the wet chemical oxidation of the Ge-Si bond in SiGe (cluster model Ge(SiH3)(OH)2-SiH3) by aqueous H2O2 (no extra waters treated explicitly, 1 molar etchant, oxidation in multiple steps) was studied in ωB97M-V/C-PCM//B3LYP-D4 (remark: this method missed its lab check; the change with temperature is unreliable; ωB97M-V's barriers for Ge and SiGe are far above those from measured etch rates), where its log10 of the Eyring rate per bond in s⁻¹ (80 °C, 1 mol/L of etchant) equals -5.1.
the aqueous cleavage of the Si-H bond of SiF3-H by F⁻ with NH4⁺ (3 further explicit waters, etchant at 1 mol/L, its parts already together, associative path) was studied in DLPNO-CCSD(T)/CBS//B3LYP-D4 plus ωB97M-V/SMD solvation (remark: this method missed its lab check; the change with temperature is unreliable), where its log10 of the Eyring rate per bond in s⁻¹ (80 °C, 1 mol/L of preassociated etchant) equals 1.0.
Within r2SCAN-D4/SMD//B3LYP-D4, the aqueous cleavage of the Si-N bond of Si(NH2)3-NH2 (a cluster model of silicon nitride) by H3PO4 (2 further explicit waters, etchant at 1 mol/L, associative path) (remark: this method missed its lab check; the change with temperature is unreliable; ωB97M-V's Si-N barriers are far below those from measured etch rates) is found to have a log10 of the Eyring rate per bond in s⁻¹ (80 °C, 1 mol/L of etchant) of 5.8 and a log10 of the Eyring rate per bond in s⁻¹ (160 °C, 1 mol/L of etchant) of 7.4.
Si–O bond cleavage by aqueous OH⁻ in the low-k organosilicate cluster model Si(CH3)(OH)2-OSiH3 (microsolvated by 4 extra waters, 1 mol/L etchant, associative route) was studied in PBE0-D3(BJ)/SMD//B3LYP-D4 (remark: this method missed its lab check; the change with temperature is unreliable), where its log10 of the Eyring rate per bond in s⁻¹ (80 °C, 1 mol/L of etchant) equals 2.1.
Within r2SCAN-D4/SMD//B3LYP-D4, the aqueous cleavage of the Ge-O bond of Ge(GeH3)3-OGeH3 (a cluster model of germanium's native oxide) by HF with H3O⁺ (3 additional explicit water molecules, 1 M preassociated etchant, associative pathway) (remark: this method missed its lab check; the change with temperature is unreliable) is found to have a log10 of the Eyring rate per bond in s⁻¹ (80 °C, 1 mol/L of preassociated etchant) of 8.3.
the aqueous cleavage of the Ge-Ge bond of Ge(OGeH3)3-GeH3 (a cluster model of germanium under its native oxide) by F⁻ (microsolvated by 3 extra waters, 1 mol/L etchant, associative route) was studied in PBE0-D3(BJ)/SMD//B3LYP-D4 (remark: this method missed its lab check; the change with temperature is unreliable; rough, as its top isn't a saddle; ωB97M-V's barriers for Ge and SiGe are far above those from measured etch rates), where its log10 of the Eyring rate per bond in s⁻¹ (80 °C, 1 mol/L of etchant) equals -9.6.
Within r2SCAN-D4/SMD//B3LYP-D4, bond-breaking attack by aqueous H2O2, whose O–O bond stays intact, on the Ti–O bond of the Ti-silicate model cluster TiF3–OSi(OH)3 (1 M etchant, 3 more waters treated explicitly, bond from the metal to the incoming group forms first) (remark: this method missed its lab check; the change with temperature is unreliable; the metal has fewer neighbors than in many solids, so may react far more easily than its film; the metal may hold too few waters; ωB97M-V's barriers on metals are below measured ones; forms with a further bridge, which can be much lower, were left out) is found to have a log10 of the Eyring rate per bond in s⁻¹ (80 °C, 1 mol/L of etchant) of 8.6.
Within PBE0-D3(BJ)/SMD//B3LYP-D4, the aqueous oxidation of the Si-Si bond of Si(OH)F-Si on an edge of a ten-atom cage cut from silicon and capped with H, as on a (100) face (a cluster model of silicon) by H2O2 with HF (3 further explicit waters, etchant at 1 mol/L, its parts already together, multistep oxidation) (remark: this method missed its lab check; the change with temperature is unreliable) is found to have a log10 of the Eyring rate per bond in s⁻¹ (80 °C, 1 mol/L of preassociated etchant) of 3.1.
Within PBE0-D3(BJ)/SMD//B3LYP-D4, the aqueous reaction Si(OH)2F-OH + H2PO4⁻ (Si–O bond scission) (microsolvated by 3 extra waters, 1 mol/L etchant, associative route) (remark: this method missed its lab check; the change with temperature is unreliable) is found to have a log10 of the Eyring rate per bond in s⁻¹ (80 °C, 1 mol/L of etchant) of 7.4 and a log10 of the Eyring rate per bond in s⁻¹ (160 °C, 1 mol/L of etchant) of 6.6.
Within ωB97M-V/C-PCM//B3LYP-D4, the aqueous cleavage of the Si-Si bond of Si(OH)2-Si on an edge of a ten-atom silicon cage capped with H, as on a (100) face (a cluster model of silicon), by F⁻ with NH4⁺ (3 additional explicit water molecules, 1 M preassociated etchant, associative pathway) (remark: this method missed its lab check; the change with temperature is unreliable) is found to have a log10 of the Eyring rate per bond in s⁻¹ (80 °C, 1 mol/L of preassociated etchant) of 5.0.
the Si-Si oxidation step for Si in HCl/H2O2/H2O solution (cluster model: SiH(OH)2-SiH3) (3 additional explicit water molecules, 1 M preassociated etchant, stepwise oxidation) was studied in r2SCAN-D4/SMD//B3LYP-D4 (remark: this method missed its lab check; the change with temperature is unreliable), where its log10 of the Eyring rate per bond in s⁻¹ (80 °C, 1 mol/L of preassociated etchant) equals 4.4.
Within r2SCAN-D4/SMD//B3LYP-D4, the aqueous cleavage of the Sn-O bond of Sn(OH)3-OSn(OH)2CH3 (a cluster model of a tin-oxo resist) by acid hydrolysis with H3O⁺ (3 additional explicit water molecules, 1 M etchant, hydrolysis) (remark: this method missed its lab check; the change with temperature is unreliable; the metal has fewer neighbors than in many solids, so may react far more easily than its film; the metal may hold too few waters; ωB97M-V's barriers on metals are below measured ones; forms with a further bridge, which can be much lower, were left out) is found to have a log10 of the Eyring rate per bond in s⁻¹ (80 °C, 1 mol/L of etchant) of 7.9 and a log10 of the Eyring rate per bond in s⁻¹ (160 °C, 1 mol/L of etchant) of 8.6.
Within LC-ωPBE-D3(BJ)/SMD//B3LYP-D4, the reaction of the F⁻ anion with Hf(OH)3–OHf(OH)3 (model compound for HfO2) that cleaves the Hf–O linkage in water (1 M etchant, 6 more waters treated explicitly, bond from the metal to the incoming group forms first) (remark: this method missed its lab check; the change with temperature is unreliable; the metal has fewer neighbors than in many solids, so may react far more easily than its film; the metal may hold too few waters; ωB97M-V's barriers on metals are below measured ones; forms with a further bridge, which can be much lower, were left out) is found to have a log10 of the Eyring rate per bond in s⁻¹ (80 °C, 1 mol/L of etchant) of 5.2.
Within r2SCAN-D4/SMD//B3LYP-D4, the aqueous cleavage of the Si-O bond of Si(OH)-O at a corner of the cage Si4O6, whose other corners bear H (a cluster model of SiO2) by water (helped by H3PO4) (microsolvated by 3 extra waters, 1 mol/L etchant, associative route) (remark: this method missed its lab check; the change with temperature is unreliable) is found to have a log10 of the Eyring rate per bond in s⁻¹ (80 °C, 1 mol/L of etchant) of 3.4 and a log10 of the Eyring rate per bond in s⁻¹ (160 °C, 1 mol/L of etchant) of 3.2.
the aqueous oxidation of the Si-H bond of SiH3-H by H2O2 with HCl (3 further explicit waters, etchant at 1 mol/L, its parts already together, one-step oxidation) was studied in r2SCAN-D4/SMD//B3LYP-D4 (remark: this method missed its lab check; the change with temperature is unreliable; another saddle is lower in this method), where its log10 of the Eyring rate per bond in s⁻¹ (80 °C, 1 mol/L of preassociated etchant) equals -4.3.
the aqueous cleavage of the Si-N bond of Si(NH2)2(OH)-NHSiH3 (a cluster model of silicon nitride) by HF2⁻ (6 further explicit waters, etchant at 1 mol/L, associative path) was studied in PBE0-D3(BJ)/SMD//B3LYP-D4 (remark: this method missed its lab check; the change with temperature is unreliable; probably overstates the barrier, as another protonated group would leave first; a lower path may exist; ωB97M-V's Si-N barriers are far below those from measured etch rates), where its log10 of the Eyring rate per bond in s⁻¹ (80 °C, 1 mol/L of etchant) equals 4.1.